Calculations on an O atom (neighbours Ga at 1.89 Å (which has 4 O), Ga at 1.94 Å (4 O), Zn at 2.03 Å (4 O), Zn at 2.10 Å (5 O)) in a-InGaZnO<sub>4</sub> (low density, 5.24 g/cc) (quenched structure 2, no defects, broadening of 1 eV, energy axis shifted so the ZnO peak matches experiment) with LAK with a full core hole on r2SCAN geometries (remark: not checked against measurements; a learned potential made the glass) yield an O K-edge absorption intensity at the top of peak 1 of 2 (as a cross section) of 1.54 Mb and a X-ray absorption cross-section σ at the 2nd of 2 O K-edge peaks of 0.39 Mb.